## Zr5Ru6Ga [Immm, No. 71]
r2SCAN meta-GGA results
average QTAIM charge of Zr: 1.58 e
average QTAIM charge of Ru: -1.34 e
average QTAIM charge of Ga: 0.17 e

## cubic perovskite RbPbCl3 [Pm-3m]
r²SCAN+rVV10 results
DOS effective mass md* of the conduction band: 0.97 m_e
conduction-band effective DOS at room temperature: 2.4e+19 cm^-3
energy offset of the second conduction band from the first: 0.00 eV
hole eff. mass: 0.21 m_e
density-of-states mass md* for holes: 0.20 m_e
effective density of states in the valence band at room temperature: 2.3e+18 cm^-3

## Mg2NCl [R-3m, No. 166]
r2SCAN meta-GGA results
dNN(Mg–N): 2.15 angstrom
dNN(Mg–Cl): 2.74 angstrom

## YCuAu4Ga2 [R-3m]
r2SCAN meta-GGA results
principal EFG component Vzz at the Ga site: 4.01 ×10²¹ V/m²
ηQ(Ga): 0.00
magnitude of e²qQ/h at the Ga site: 16.6 MHz
highest pure quadrupole resonance frequency of gallium: 8.29 MHz

## ScTaS4 [C2/m, No. 12]
r²SCAN+rVV10 results
V/N: 21.2 Å^3/atom

## Cs2IrI2Br4 [I4/mmm]
HSE06 hybrid DFT results
calculated spin-resolved band gap (one channel): 2.26 eV

## Ag3BiO3 [I41]
r2SCAN meta-GGA results
energy above the hull (EAH): 3 meV per atom
atomisation energy per atom: 3.34 eV/atom
mass density: 8.62 g/cm³
formation enthalpy with spin-orbit coupling: -0.505 eV/atom

## CaMgBr4 [P2/m, No. 10]
r²SCAN+rVV10 results
energy above the hull (EAH): 19 meV per atom
atomisation energy per atom: 3.65 eV/atom
mass density: 3.61 g/cm³